Calculated properties

P-4m2 AlInAs2(001) [zincblende (100)] on I-42d CdSnAs2(100), fit 4
functional: DFT-HSE06
remark: not checked against measurements
valence band lineup (film measured from the substrate): -0.26 eV

Fm-3m Li2Se(111) on P42/mbc PdSe(110)
functional: r2SCAN+rVV10 with HSE06 band edges
remark: this method missed its lab check
valence band lineup (film measured from the substrate): 0.52 eV